DFT results

formula	case	theory	remark	adsorbate–surface Cl–Ga bond length [Å]	height above the topmost non-hydrogen atom of the adsorbate-free surface [Å]
bare GaN(10-10)	Cl atom (bonded to Ga of the surface) of reacted SiHCl3 (split into Cl2HSi (on Ga and N) and Cl (on Ga)), coverage 1.01 per nm²	r2SCAN+rVV10	other products may be lower	2.19	2.1